Computed values

Q: What does LDA give for WNbSe4 [P-6m2, No. 187] (remark: doubtful: it includes the strain energy of another functional's geometry)?
A: The formation energy is -0.7 eV per atom.

Task: estimate the PBE result for SnMnBa2O6 [P-3m1, No. 164].
Answer: formation energy -2.1 eV per atom

Task: estimate the MS2 result for Ta2WCN2 [P3m1] (remark: doubtful: it includes the strain energy of another functional's geometry).
Answer: formation energy -0.8 eV per atom

Task: estimate the PBEsol result for AlGa2ScSe6 [R3, No. 146].
Answer: formation energy -0.8 eV per atom